When Al5PAs4 in I-4m2 is calculated with PBE0, the calculated widest DOS gap near the Fermi level EF is 2.898 eV and the calculated occupied-unoccupied gap is 2.898 eV.

When the (100) surface plane of PNbS4 in No. 82 (thickness t = 5.6 Å) is calculated with PBEsol (remark: doubtful: the cells may differ in a second way, such as a distortion that only some of them made, so their differences needn't come from the stated change), the average nearest-neighbor distance ⟨dNN⟩ is 2.115 Å, the height difference between the highest and lowest nuclei in the film is 5.966 Å and the shortest interatomic distance is 1.924 Å.

When the (10-10) surface plane of AlGa5N6 in No. 157 (thickness t = 14.4 Å) is calculated with HSE06@PBE, the ionization potential is 6.78 eV.

When the (100) surface plane of AlSc5N6 in No. 12 (thickness t = 6.6 Å) is calculated with PBEsol, the calculated Eg^dir is 0.362 eV.

When Cd2AsBr in No. 156 is calculated with PBEsol, the density of states within about 0.4 eV of the Fermi energy is 0.145 states/eV per atom.

We ran r2SCAN on the (110) surface plane of V3GeN in No. 63 (thickness t = 11.5 Å) and found that its E_vac − EF is 3.89 eV.

When a freestanding sheet of Sn2Ge2Se3Te in No. 6 (2 monolayers) is calculated with PBEsol (remark: doubtful), the E_vac − E_CBM is 3.88 eV.

When the (001) surface plane of NaCl-type cesium iodide (thickness t = 3.8 Å) is calculated with r2SCAN (remark: doubtful: it includes the strain energy of another functional's geometry), the surface formation energy is 0.09 J m-2.

When a Se-on-Te substitution (SeTe) (3-fold site) in AgAuTe4 in No. 13 (1 of 16 replaced) is calculated with PBEsol, the ΔE_sub is 0.03 eV.

When the (110) surface plane of Heusler compound Ru2CrSi (thickness t = 8.3 Å) is calculated with PBEsol (remark: not the ground state), the average nearest-neighbor distance ⟨dNN⟩ is 2.475 Å, the height difference between the highest and lowest nuclei in the film is 6.286 Å and the shortest interatomic distance is 2.404 Å.

When cadmium chromium selenide spinel is calculated with PBEsol, the highest spin moment of any atom is 2.820 μ_B.

When the (110) surface plane of InScN2 in No. 123 (thickness t = 11.5 Å) is calculated with PBEsol (remark: doubtful: it includes the strain energy of another functional's geometry), the surface formation energy is 1.09 J m-2.

We ran PET-OMat-S (machine-learned potential) on Sn2Au7Rb4 in No. 166 and found that its formation energy from the elements is -0.37 eV atom⁻¹.

We ran PBE on a neutral Rb vacancy (VRb) in rubidium bromide in No. 123 (+1% biaxial strain in the (001) plane, 32-atom supercell) and found that its calculated widest DOS gap near the Fermi level EF is 4.457 eV and its calculated occupied-unoccupied gap is 0.000 eV. Experiment gives undoped RbBr (NaCl structure, Fm-3m) a band gap of 7.2 eV.

We ran MACE-MPA-0+D3(BJ) (machine-learned potential) on a sheet of BiSbSTe2 in R3m (3 layers) and found that its energy of cleavage is 0.44 J m-2.

When Cr2F3Cl3 in No. 146 is calculated with rev-vdW-DF2, the formation energy from the elements is -1.90 eV atom⁻¹.